Simulation summary

r²SCAN+rVV10 run on orthorhombic RbPSe₂S in Immm, for T = 300 K finished: frequency below which heat is carried (50%) = 30 cm-1, frequency below which heat is carried (90%) = 207 cm-1
r²SCAN run on cubic HfAuAl intermetallic in F4̄3m, for T = 300 K finished: frequency below which heat is carried (50%) = 59 cm-1, frequency below which heat is carried (90%) = 103 cm-1
r²SCAN run on orthorhombic BaSbO₂Cl in Cmcm, for T = 600 K finished: frequency below which heat is carried (50%) = 57 cm-1, frequency below which heat is carried (90%) = 367 cm-1
r²SCAN+U run on monoclinic NaCr₃O₈ (sodium chromium oxide) in C2/m, for T = 300 K finished: frequency below which heat is carried (50%) = 71 cm-1, frequency below which heat is carried (90%) = 293 cm-1
r²SCAN+rVV10 run on AgInTeSe in I212121, at 300 K finished: frequency below which heat is carried (50%) = 22 cm-1, frequency below which heat is carried (90%) = 78 cm-1
r²SCAN run on hexagonal YAgO₂ (yttrium silver oxide) in P6₃/mmc, for T = 600 K finished: frequency below which heat is carried (50%) = 72 cm-1, frequency below which heat is carried (90%) = 199 cm-1
r²SCAN run on cubic magnesium thiochromite in Fd3̄m, for T = 600 K finished: frequency below which heat is carried (50%) = 66 cm-1, frequency below which heat is carried (90%) = 171 cm-1
r²SCAN run on ZnSnP2 in P-4m2, at 300 K finished: frequency below which heat is carried (50%) = 55 cm-1, frequency below which heat is carried (90%) = 102 cm-1
r²SCAN run on B2 CoTi in Pm3̄m, for T = 600 K finished: frequency below which heat is carried (50%) = 165 cm-1, frequency below which heat is carried (90%) = 257 cm-1
r²SCAN+rVV10 run on cubic K₈TiAs₄ (potassium titanium arsenide) in Fd3̄m, for T = 300 K finished: frequency below which heat is carried (50%) = 31 cm-1, frequency below which heat is carried (90%) = 97 cm-1
r²SCAN run on rhombohedral HfH₂S in R3m, for T = 300 K finished: frequency below which heat is carried (50%) = 84 cm-1, frequency below which heat is carried (90%) = 140 cm-1
r²SCAN run on MoO3 in Pna21, at 300 K finished: frequency below which heat is carried (50%) = 101 cm-1, frequency below which heat is carried (90%) = 601 cm-1